First-principles data

[r2SCAN+rVV10] short-circuited capacitor of tetragonal P4mm PbZr0.5Ti0.5O3(001) with Ni-terminated NiAl(001) electrodes, 17 cation planes thick, ending in (Zr,Ti)O2, ordered alloy, CsCl-type NiAl strained to fit the film, abrupt single-domain model (remark: not checked against measurements; carriers spilled into the film in r2SCAN+rVV10, so barriers and fields reflect a pinned band edge, not the interface): normal component of the electric field within the film (negative if directed against the polarisation) = -4.2 MV/cm
[LDA on r2SCAN+rVV10 geometries] a shorted capacitor of polar (Pca21) Hf0.5Zr0.5O2 (001) between W(110) electrodes, 8 cation planes thick, ordered alloy, bcc W strained to fit the film, abrupt single-domain model, polarization counted from cubic fluorite, with Ti in place of the metal of the electrode's first plane at its top interface, polarized toward the top interface (remark: not checked against measurements; a band edge is near the Fermi level in r2SCAN+rVV10, so carriers may spill into the film): normal component of the electric field within the film (negative if directed against the polarisation) = -4.9 MV/cm